[r2SCAN+rVV10] Ag3 Bi2 Na3 (R3̄m): ρ_calc = 6.47 g/cc, cohesive energy = 2.48 eV per atom
[r2SCAN+rVV10] Mn1 Sn1 Te4 Tl2 (I4̄2m): ΔE_f = -0.39 eV per atom
[DFT (r2SCAN)] spinel CoCr₂O₄: ρ_calc = 5.24 g/cc, ΔE vs. competing phases = -42 meV per atom, cohesive energy = 5.42 eV per atom [lab value: density 5.14 g/cm³ (298 K)]
[DFT (r2SCAN)] Rh1 Sb2 Ti5(210) slab (I4/mcm): surface energy σ = 1.45 J m⁻²
[DFT (r2SCAN)] Nb2 Pd3 (I4/mmm): cell volume per atom = 15.9 Å3/atom
[r2SCAN+rVV10] Ge2SeS (Pmc21): ρ_calc = 4.75 g/cc, ΔE vs. competing phases = 31 meV per atom, cohesive energy = 3.72 eV per atom
[r2SCAN+DMFT at 600 K] alpha-K₂AgF₄: relative contribution of one type of magnetic ion to the states at the poorer band edge (DMFT) = 63 %
[DFT (r2SCAN)] H6 La1 Ni2 (P6/mmm): modulus of elasticity in shear = 60 GPa, Young's modulus (Y) = 150 GPa
[r2SCAN+rVV10] HgBiAs (P3m1): ρ_calc = 9.79 g/cc, ΔE vs. competing phases = 84 meV per atom, cohesive energy = 2.06 eV per atom, DOS at E_F = 0.27 per eV per atom
[diffusion Monte Carlo on cohesion (with LDA's fixed nodes, against r2SCAN+rVV10)] YSb3Se6 (P21/m): DMC correction to the cohesive energy = -0.23 eV per atom
[PBE0] HfMoSb4 (Cm): calculated E_g = 0.10 eV
[DFT (r2SCAN)] Al1 Fe6 Ga2 (C2/m): cell volume per atom = 12.5 Å3/atom
[DFT (r2SCAN)] Al4 Fe8 Y1 (I4/mmm): bulk modulus K = 121 GPa
[DFT (r2SCAN)] HfFe6Ga6 (Immm): max. atomic moment = 2.53 μB, magnetization = 0.90 T, absolute spin polarisation at the Fermi level = 42 %, energy change from FM to the most stable non-FM ordering = 28 meV per magnetic atom
[DFT (r2SCAN)] AgAsSe (Pbcn): ΔE_f = -0.10 eV per atom
[DFT-PBEsol] Al2 Nb1 Ti3(022̄1) slab (P3̄m1): work function φ = 3.74 eV
[DFT (r2SCAN)] Fe3 Si2 V1 (C2/m): calculated E_g = 0.00 eV
[hybrid DFT (HSE06)] Sr2Sc2O5 (C2/m): calculated minimum direct energy gap = 5.29 eV
[r2SCAN+U] Cr1 O6 Sm1 Te1 (P3̄1c): cell volume per atom = 12.7 Å3/atom
[DFT (r2SCAN)] Ta2Be (I4/mcm), (001) surface: work function φ = 5.01 eV
[r2SCAN+rVV10] Cu2 Mg1 S3 Se1 Si1 (Pmn2₁): ΔE_f = -0.79 eV per atom
[DFT (r2SCAN)] Ba1 Pt2 S3(201) slab (P4₁2₁2) (remark: may be polar): surface energy σ = 0.91 J m⁻²
[DFT (r2SCAN)] Ga1 Hf1 Ni1(202̄1) slab (P6̄2m), without spin polarization: surface energy σ = 2.14 J m⁻²
[DFT (r2SCAN)] Ca1 Pd1 Sn3 (I4mm), without spin polarization: modulus of elasticity in shear = 14.1 GPa, Young's modulus (Y) = 39.3 GPa